Within optB88-vdW, Au2NbV (No. 123) (+1.5% biaxial strain in the (110) plane) is found to have a volume of 16.9 Å³ per atom.
Within optB88-vdW, Mg2Cd3S3Se2 (R3m) (+1.5% biaxial strain in the (0001) plane) is found to have a volume of 26.5 Å³ per atom.
Within GGA-PBEsol, BaMgSbF (P4/nmm) is found to have a calculated band gap of 1.14 eV.
Within HSE03, LiTl2AlCl6 (Fm-3m) is found to have a calculated smallest direct gap of 5.073 eV.
Within r²SCAN, CaF6InV (No. 149) (-0.75% uniaxial strain along [0001]) is found to have a lowest optical phonon at the zone centre (negative if imaginary) of 48.61 cm⁻¹.
Within GGA-PBEsol, MoV4 (No. 87) (on the lattice of MoFe4) is found to have a calculated band gap of 0.00 eV.
Within HSE, ordered LiCuSe0.5Te0.5 (No. 187) is found to have a calculated band gap of 0.89 eV.
fluorite-type NiSi2 was studied in LDA, where its density of states within about 0.2 eV of the Fermi level equals 0.288 states/eV per atom and its mean Fermi velocity equals 6.642 10⁵ m/s.
BiS2Ti (No. 187) was studied in PBEsol+DMFT, where its largest lasting moment of a d shell in the paramagnet equals 0.378 μB, its largest instantaneous moment of a d shell equals 1.556 μB and its mass enhancement of the quasiparticles equals 1.311.
BaNaO6Ta2 (No. 123) was studied in SevenNet-0 (machine-learned potential), where its lowest optical phonon at the zone centre (negative if imaginary) equals 87.97 cm⁻¹.
hexagonal Si2Y (+2.4% shear strain between [0001] and [1-100]) was studied in SevenNet-0 (machine-learned potential) (remark: without LO-TO splitting), where its highest zone-center phonon equals 315 cm⁻¹.
MgRh2Ta (No. 123) was studied in GGA-PBEsol, where its elastic Debye temperature equals 301.7 K.